Computed values

B3LYP-D4/C-PCM with no outer waters run on aqueous [Ag(C2H7NO)(H2O)]⁺, distorted T-shaped, singlet, ligand bound by 1 alcohol OH and 1 amine N, protonated at coordinated alcohol O; ligand, in any protonation state: ethanolamine finished: bond length from Ag to the ligand's amine N = 2.171 Å, bond length from Ag to the ligand's alcohol OH = 2.736 Å, bond length from Ag to water = 2.201 Å
PBE0-D3(BJ)//ωB97X-D3(BJ) run on gas-phase dissociative electron attachment e⁻ + MoCp2(OMe)2 → MoCp(OMe)2⁻ + Cp (remark: not checked against measurements) finished: thermochemical threshold energy at 0 K = 1.51 eV
r²SCAN+rVV10 run on OH-covered SiO2 (101) surface (α-cristobalite model) with 4.9 (Si-O)3Si-OH groups per nm², etch step (*NH)(*O)2SiF + H(g) → (*O)2SiHF + *NH• (H• breaking the Si-N back bond, from the Si side; NH in place of one of the site's O neighbours), 1.63 nm² cell (remark: the saddle may be that of another motion) finished: Si-H distance at the transition state (a bond that the reaction forms) = 1.45 Å, Si-N distance at the transition state (a bond that the reaction breaks) = 3.06 Å, lower bound on the transition state's imaginary frequency = 46 cm-1
HSE run on β-gallia, C-on-O substitution (C(O)), charge +3, spin 1/2, on the O site with 3 Ga at a mean 1.91 Å, about C1 symmetry, nucleus: C with 2 O at 1.37 to 1.40 Å and 1 Ga at 2.01 Å, part of the defect and with the most spin (remark: this charge is never the stable one) finished: isotropic ¹³C hyperfine coupling a = 125 MHz, axial ¹³C hyperfine coupling b (A∥ = a + 2b) = 69.3 MHz, net spin on the atom (in its Voronoi cell) = 0.648 electrons, net s spin on the atom (in its PAW sphere) = 0.029 electrons, net p spin on the atom (in its PAW sphere) = 0.353 electrons
r²SCAN+rVV10 run on TiCl4 adsorbed on hydroxylated bixbyite Y2O3(111), with 3.1 bridging OH per nm², coverage 0.52 per nm², intact (remark: at best metastable, as a reacted form is lower in r2SCAN+rVV10) finished: deformation energy of the surface = 1.77 eV, deformation energy of the adsorbate = 2.85 eV, interaction energy of the deformed adsorbate and surface = -7.95 eV, nonlocal dispersion term of the adsorption energy = -0.49 eV, zero-point energy change on adsorption = 0.03 eV, highest harmonic wavenumber of the adsorbate = 799 cm-1
ωB97X-D3(BJ) run on reactant complex of the gas-phase reaction Hf(CH3O)(MeCp)2(CH3) + SiH3NHSiH3 → Hf(N(SiH3)2)(MeCp)2(CH3) + CH3OH, singlet; second reactant: a molecular model of an imide bridge; surface modeled: silicon nitride finished: Hf-O distance (bond that the reaction breaks) = 1.99 Å, Hf-O Mayer bond order (bond that the reaction breaks) = 0.87, H-N distance (bond that the reaction breaks) = 1.02 Å, H-N Mayer bond order (bond that the reaction breaks) = 0.88, Hf-N distance (bond that the reaction forms) = 4.26 Å, Hf-N Mayer bond order (bond that the reaction forms) = 0.00
LAK run on oxygen vacancy in TiN(001)/amorphous Ta2O5/TiN(001) capacitor stack with 5.2 nm⁻² of additional oxygen, 4.4 Å from the electrode's outer plane at interface 1, in the amorphous Ta2O5, at a site bonded to 2 Ta, 8.6×10¹³ per cm² (remark: one site in one model; includes another atom's leaving its site; includes a wider rearrangement of the stack; not checked against measurements) finished: formation energy at the electrode's Fermi level (against O2 molecules) = 4.90 eV, scavenging energy to move this site's O into the electrode (negative if favourable) (on an inner site of the electrode's N, which is pushed towards the interface or into it) = 5.25 eV, scavenging energy to move this site's O into the electrode (negative if favourable) (in a vacancy of N that the electrode already has) = 0.30 eV, energy to move this site's O to the nearer interface (negative if favourable) = 3.32 eV
PBEsol + Boltzmann transport with a constant mean free path run on CaLi2 in Fd-3m, no. 227, r2SCAN structure (remark: the same calculation in r2SCAN missed its lab check) finished: apparent carrier density from the size of the mean Hall coefficient at 295 K = 4.36 ×10²² cm⁻³, Hall mobility at 295 K per nm of mean free path = 1.28 cm²/(V s)
PBEsol on rescaled r²SCAN geometries run on additional C atom in a-W2N, in one cell, at the most stable site, with nearby atoms W 2.04, W 2.05, W 2.17, W 2.21, W 2.22, W 2.42 Å away, without zero-point energy (remark: not checked against measurements; a learned potential made the glass) finished: solution energy at the most stable site (per atom, from diamond) = -0.38 eV
r²SCAN+rVV10 run on a-Al2O3 with an OH site density of 7.2 sites/nm², reaction O-H* + Mo(NtBu)2(NMe2)2 → O-Mo(NtBu)2(NMe2)* + HNMe2 (Mo(NtBu)2(NMe2)2 = bis(tert-butylimido)bis(dimethylamido)molybdenum) at a full inhibitor layer of ethanol (bound by EtOH + OH* → C2H5O* + H2O; 5.4 per nm²), less one molecule per cell,, 1.11 nm² cell (remark: one patch of a glass that a learned potential made; the slab has a lower form) finished: Bader charge of the reacting O atom at the transition state = -1.48 e, Bader charge of the reacting H atom at the transition state = 0.57 e, Bader charge of the reacting Mo atom at the transition state = 2.31 e, Bader charge of the reacting N atom at the transition state = -1.18 e
transition-state theory on r²SCAN+rVV10 run on bare (100) face of TiN, reaction Ru(chd)(CO)3 → Ru(chd)(CO)2* + CO* (Ru(chd)(CO)3 = tricarbonyl(1,3-cyclohexadiene)ruthenium) at a full inhibitor layer of butylphosphonic acid (bound by BuPO3H2 → PC4H10O3* + ½ H2; 5.6 per nm²), 1.78 nm² cell, gas at 10 Pa (remark: not checked against measurements; a surface atom is drawn up, over an unknown barrier; from a constrained structure, not a true saddle; its electronic state is in doubt; the final products' energy is unknown; with estimated vibrations) finished: log10 of the net rate per site in s⁻¹, ignoring competing reactions (150 °C) = -102.7, log10 of the net rate per site in s⁻¹, ignoring competing reactions (250 °C) = -83.6, log10 of the net rate per site in s⁻¹, ignoring competing reactions (350 °C) = -70.6
PBE0-D3(BJ)/SMD//B3LYP-D4 run on the aqueous cleavage of the Si-O bond of Si(OSiH3)2(OH)-OSiH3 (a cluster model of SiO2) by OH⁻ with N(CH3)4⁺, 3 further explicit waters, etchant at 1 mol/L, its parts already together, associative path (remark: this method missed its lab check) finished: Gibbs energy barrier at 25 °C (largest rise from the reactants or any minimum reached first) = 69.0 kJ/mol, log10 of the Eyring rate per bond in s⁻¹ (25 °C, 1 mol/L of preassociated etchant) = 0.7
rev-vdW-DF2 run on Si(001)-2×1 with adsorbed H on all spectator sites, band of the antisymmetric B-H stretch of BH2 bonded to two Si (one mode per cell) at the reacting site after the step B2H6(g) → BH3* + BH3(g) (at the two atoms of one dimer (bare Si and bare Si)), 2.4 nm² cell (remark: not checked against measurements; the product may have lower forms) finished: infrared intensity (per cell, field normal to the surface) = 0.0 km/mol
ωB97M-V/SMD//B3LYP-D4 with 12 explicit outer waters run on [Mg(C6H5O7)(H2O)3]− in water, octahedral, singlet, ligand bound by 1 alcohol OH and 2 carboxyl O, protonated at coordinated alcohol O; ligand, in any protonation state: citrate finished: total intrinsic atomic orbital charge on the outer waters = -0.15 e
r²SCAN+rVV10 run on freestanding (001)-oriented tetragonal HfO2 (P42/nmc) thin film with a thickness of 6 cation layers, indexed on a 3.6 × 3.6 × 5.2 Å cell, at -1.5% biaxial strain, bare (remark: the same calculation in HSE06 missed its lab check; the k-mesh can miss a band edge) finished: ionisation energy (from the bulk band edge, mean of both faces) = 8.30 eV
r²SCAN+rVV10 run on lanthanum- and chlorine-doped TiO2 anatase (1 La in place of titanium and 1 Cl in place of oxygen in 8 formula units), lowest arrangement found, stress-free, space group Cm (remark: not checked against measurements; the anatase cell is partly reconstructed; its symmetry isn't settled) finished: effective coordination number of Ti = 4.8, largest displacement of Ti from its ideal site = 0.60 Å, largest displacement of Cl from its ideal site = 0.24 Å, largest displacement of O from its ideal site = 1.00 Å
PBE0-D3(BJ)//ωB97X-D3(BJ) run on gas-phase ion-pair formation e⁻ + AlMe(NCO) → AlMe⁺ + NCO⁻ + e⁻ (remark: not checked against measurements) finished: thermochemical threshold energy at 0 K = 8.11 eV
transition-state theory on r²SCAN+rVV10 run on W (110), bare, reaction Mo(NMe2)4 → C8H23MoN4* + H* (by C-H scission; Mo(NMe2)4 = tetrakis(dimethylamido)molybdenum) at a full inhibitor layer of acetylacetone (enol) (bound by Hacac → C5H7O2* + ½ H2; 2.7 per nm²), 1.48 nm² cell, gas at 10 Pa (remark: not checked against measurements; with estimated vibrations) finished: Arrhenius activation energy of the reaction from the adsorbed state (250 °C) = 1.62 eV, log10 of the prefactor of the reaction from the adsorbed state in s⁻¹ (250 °C) = 8.6, log10 of the rate constant of the reaction from the adsorbed state in s⁻¹ (250 °C) = -7.0, log10 of the reaction probability per collision (250 °C) = -19.6
PBE0-D3(BJ)/SMD//B3LYP-D4 run on HF-induced splitting of Ge(OH)2F-OGe(OH)3 (GeO2 model cluster) at its Ge–O bond under aqueous conditions, 3 further explicit waters, etchant at 1 mol/L, associative path (remark: this method missed its lab check) finished: Gibbs energy of the fourth intermediate relative to the separated reactants (adduct, 25 °C) = 22.1 kJ/mol, Gibbs energy of the fifth intermediate relative to the separated reactants (adduct, 25 °C) = 24.0 kJ/mol, Gibbs energy of the sixth transition state relative to the separated reactants (Ge-O breaks, 25 °C) = 25.0 kJ/mol, Gibbs energy of the product complex relative to the separated reactants (25 °C) = 3.0 kJ/mol
r²SCAN ΔSCF on r²SCAN+rVV10 geometries run on clean amorphous InGaZnO4, surface O atom (bonded to Ga, Zn and In, and to Ru of the adsorbate; 2.0 Å below the adsorbate-free surface's top heavy atom) beside intact adsorbed RuO4, coverage 0.86 per nm² (remark: its lab check passed, but had no case like this; one small patch, and a learned potential made the glass) finished: core-level O 1s binding energy (from the vacuum level of the adsorbate-free surface, calibrated to one measured line) = 536.21 eV, core-level O 1s binding-energy shift (relative to the substrate's own line) = 0.18 eV, initial-state part of the O 1s shift (relative to the substrate's own line) = 0.37 eV, final-state (screening) part of the O 1s shift (relative to the substrate's own line) = -0.19 eV
r²SCAN run on a-In-Zn-O (In:Zn = 1:1) containing an H_i defect, charge -1, as a hydroxyl whose O is bonded to Zn at 2.17 Å, In at 2.28 Å, In at 2.30 Å, with the next O 2.95 Å from H (remark: a learned potential made the glass; this method's wavenumbers just missed their lab check) finished: harmonic O-H stretch wavenumber = 3507 cm-1, O-H bond length = 0.972 Å, Bader charge of H = 0.49 e
r²SCAN+rVV10//rev-vdW-DF2 run on reaction Rh(CH3CH(CH2)CH3)F2* → Rh(CH3CH(CH2)CH3)F* + F* on Al/Rh-terminated RhAl(110) (remark: this method puts whole depositions too far uphill) finished: reaction energy (each species adsorbed separately) = -0.15 eV
LAK on r²SCAN geometries run on amorphous In-Ga-Zn-O (In:Ga:Zn = 2:2:1), Ga atom (bonded to 5 O; 2.52 Å from the defect) at interstitial H (charge -1; as a hydroxyl; nearest metals Ga at 2.3 Å, In at 2.4 Å, In at 2.4 Å, Zn at 2.5 Å and Ga at 2.5 Å) (remark: such values missed their lab check; a learned potential made the glass; it may ionize in a larger cell; metals trap two of the electrons, and in HSE06 such forms are almost never as stable as charge +1) finished: quadrupole coupling C_Q of ⁷¹Ga = 7.6 MHz
r²SCAN run on polar orthorhombic HfO2 (space group 29) with cation-site Ca at 3.12% and compensating O vacancies on 1.56% of the O sublattice, (001) film at -2% biaxial strain, one quasi-random Hf31CaO63 cell (remark: not checked against measurements) finished: mean static permittivity (at fixed strain) = 20.0, static permittivity normal to the film (at fixed strain) = 21.4, mean optical permittivity = 4.66, static permittivity along the long axis a (at fixed strain) = 17.8, static permittivity along b (at fixed strain) = 20.6, static permittivity along the polar axis c (at fixed strain) = 21.4